Computed values

harmonic transition-state theory on r2SCAN+rVV10//rev-vdW-DF2 gives the decomposition of surface-bound N₂ to 2 surface-bound nitrogen atoms on Ir(211) already carrying 11.0 F per nm² (1.09 nm² cell) (remark: the same calculation in rev-vdW-DF2 missed its lab check on clean surfaces' barriers; the barrier may be too high, as the path starts above the reactants' lowest state; the layer rearranges into a higher form than its reference, and a lower one may exist) a log10 of the reactive sticking coefficient at 300 °C, neglecting site blocking by the layer of -18.4.
r2SCAN on r2SCAN+rVV10 geometries gives a free-standing (101) slab of polar orthorhombic (Pca21) Hf₀.₅Zr₀.₅O₂ with 8 cation layers (polar axis c, Hf and Zr in alternate planes, with 3 H2O taken up on each face per 37 Å² cell) (remark: not checked against measurements; it may have no barrier to the lower form; sensitive to the arrangement of H; only metastable) an E_vac(P+ face) − E_vac(P− face) of -2.86 eV.